{"compound": "ordered MoS1.5Se0.25Te0.25", "space_group": "P3m1, no. 156", "system": "Cl replacing S (site 5 of 6), site fraction 1/18", "method": "PBE+D3(BJ)", "remark": "doubtful", "total magnetic moment per cell [μ_B]": 0.344, "largest single-site spin moment (m_max) [μ_B]": 0.081}
{"compound": "ordered Sn0.5Ge0.5O2", "space_group": "Cmmm, no. 65", "system": "vanadium replacing Ge, site fraction 1/4", "method": "PBEsol", "remark": "doubtful", "energy of substitution [eV]": -1.82}